DFT results

With ωB97X-D3(BJ), we obtain for gaseous SeMePh⁻ (doublet, in loosely held pieces, anion of: methyl(phenyl)selenium) (remark: the ion is at best metastable) a Hirshfeld charge on Se of -0.54 e and a Hirshfeld spin population on the Se atom of 0.00.